rhodium iron antimonide (Rh2FeSb) [I4/mmm], (112)-oriented surface, Rh2FeSb-terminated, with Rh2FeSb beneath / r2SCAN / site-projected magnetic moment of the outermost Fe atoms 3.41 μ_B
cobalt tin sulfide (Co3Sn2S2) [R-3m], (10-11)-oriented surface, terminated by half a plane of CoSn, with S beneath / r2SCAN / site-projected magnetic moment of the outermost Co atoms 1.67 μ_B
europium zinc silicide (EuZnSi) [P6_3/mmc], (10-10)-oriented surface, terminated by half a plane of Eu, with ZnSi beneath / r2SCAN / site-projected magnetic moment of the outermost Eu atoms 6.82 μ_B
CuSnF6 [P-1], (10-1) surface, ending in half a plane of F over 2 F, CuSn, 2 F and 2 F / r2SCAN / site-projected magnetic moment of the outermost Cu atoms 0.79 μ_B
KCr4O8 [I4/m], (001) surface, ending in KCr4O8 over KCr4O8 / r2SCAN / site-projected magnetic moment of the outermost Cr atoms 0.86 μ_B
PdCrTeO6(110) surface [P4_2nm], terminated by 2 O, with O beneath / r2SCAN / site-projected magnetic moment of the outermost Pd atoms 0.15 μ_B
Cr2C [Pbcn], (023) surface, ending in Cr2C over Cr2C / r2SCAN / site-projected magnetic moment of the outermost Cr atoms 2.58 μ_B
silver indium chromium selenide (AgInCr4Se8) [F-43m], (110)-oriented surface, Cr-terminated, with 2 Se beneath / r2SCAN / site-projected magnetic moment of the outermost Cr atoms 3.12 μ_B